## tetragonal TaIr2Ga (1 0 0) [I4/mmm, tetragonal], 8.0 Å film
DFT-PBEsol results
remark: doubtful
density of states within about 0.2 eV of the Fermi energy: 0.647 states/eV per atom

## Sc2RhPd [P4/mmm], (110) surface, 11.3 Å film
DFT-HSE06 results
density of states within about 0.2 eV of the Fermi energy: 0.523 states/eV per atom

## H2CoO2 [P-3m1], sheet, 3 layers
r2SCAN+rVV10+SOC results
density of states within about 0.2 eV of the Fermi energy: 0.958 states/eV per atom
largest local spin magnetic moment μ_spin: 2.706 Bohr magnetons
magnitude of the largest atomic orbital magnetic moment: 0.449 Bohr magnetons

## rhombohedral Co3Zn (11-20) [R-3m, rhombohedral], 6.3 Å film
DFT-HSE06 results
density of states within about 0.2 eV of the Fermi energy: 0.182 states/eV per atom
near-EF spin polarization: 52.25 %
largest local spin magnetic moment μ_spin: 2.207 Bohr magnetons

## Ti3Mo3Ge2Si [P-62m]
DFT-HSE06 results
density of states within about 0.2 eV of the Fermi energy: 0.556 states/eV per atom

## rhombohedral MnPdTe2 [R3m, rhombohedral], 2D form, 3 layers
DFT-HSE06 results
density of states within about 0.2 eV of the Fermi energy: 0.359 states/eV per atom
near-EF spin polarization: 24.62 %
largest local spin magnetic moment μ_spin: 4.351 Bohr magnetons

## cubic MgRhCuSn [F-43m, cubic]
DFT-PBEsol results
density of states within about 0.2 eV of the Fermi energy: 0.406 states/eV per atom
mean Fermi speed: 7.974 10⁵ m/s
polycrystalline shear modulus in the Voigt-Reuss-Hill approximation: 35.34 GPa
modulus of elasticity (Hill average): 97.16 GPa
single-crystal elastic constant C11: 142.8 GPa
single-crystal elastic constant C12: 122.3 GPa

## trigonal BaSrPt (11-20) [P3m1, trigonal], 11.0 Å film
DFT-PBEsol results
density of states within about 0.2 eV of the Fermi energy: 0.459 states/eV per atom

## monoclinic Nb5V (1 1 0) [C2/m, monoclinic], 12.2 Å film
r2SCAN+SOC results
density of states within about 0.2 eV of the Fermi energy: 1.236 states/eV per atom

## LaBr2 [R3m], sheet, 4 layers
BEEF-vdW results
density of states within about 0.2 eV of the Fermi energy: 1.603 states/eV per atom

## SrNiSi2, (11-20)-oriented slab, about 10 Å thick (on the ordered crystal's own axes), with Pt for the outermost Ni
HSEsol results
remark: doubtful
density of states within about 0.2 eV of the Fermi energy: 0.296 states/eV per atom

## Ti2WSi2, (101)-oriented slab, about 11 Å thick (on the ordered crystal's own axes)
DFT (LDA) results
density of states within about 0.2 eV of the Fermi energy: 0.571 states/eV per atom